VRh6Pt [P4/mmm]
functional: r²SCAN
mean V Bader volume: 9.1 Å^3
mean Rh Bader volume: 14.2 Å^3
mean Pt Bader volume: 15.8 Å^3

Ca3Ni4B4N3 [I4/mmm]
functional: r²SCAN
mean Ca Bader volume: 11.5 Å^3
mean Ni Bader volume: 12.4 Å^3
mean B Bader volume: 6.5 Å^3
mean N Bader volume: 15.3 Å^3